DFT results

Task: estimate the PBEsol result for the Σ7 (21-30)[0001] symmetric tilt grain boundary in hcp Re (remark: the same calculation in r2SCAN missed its lab check).
Answer: GBE (grain boundary energy) 1.695 J m⁻²